NbAuAl (space group P-6m2), on the lattice of HfAuAl; HSE06; N(E) within ~0.2 eV of E_F 0.373 states/eV per atom; average Fermi velocity 3.662 10⁵ m/s
TaRu3Ga2 (space group P4/mmm); HSE06 (remark: doubtful); N(E) within ~0.2 eV of E_F 0.235 states/eV per atom
CoInSi (space group P2₁/m); HISS; N(E) within ~0.2 eV of E_F 0.356 states/eV per atom
ZrFe₂Ga (space group Fm-3m), on the lattice of TiFe2Ga; r2SCAN (remark: doubtful: a control may not isolate what it is meant to, or may not be quite as described); N(E) within ~0.2 eV of E_F 0.927 states/eV per atom; average Fermi velocity 2.147 10⁵ m/s; degree of spin polarisation around E_F -84.07 %; maximum spin magnetic moment on a single atom 0.547 μB
MgHfPtZn (space group F-43m); HSE12s; N(E) within ~0.2 eV of E_F 0.377 states/eV per atom; average Fermi velocity 5.127 10⁵ m/s; G_VRH 51.89 GPa; aggregate Young's modulus Y (VRH) 137.2 GPa; stiffness matrix element C11 164.9 GPa; stiffness matrix element C12 110.9 GPa
NbFe4Au (space group F-43m); r2SCAN; N(E) within ~0.2 eV of E_F 0.840 states/eV per atom; degree of spin polarisation around E_F -46.03 %; maximum spin magnetic moment on a single atom 2.623 μB
Hf₃Si (space group Pm-3m); AM05 (remark: doubtful); N(E) within ~0.2 eV of E_F 0.838 states/eV per atom
Ga2Al2N3As (space group Cm); LDA; N(E) within ~0.2 eV of E_F 0.085 states/eV per atom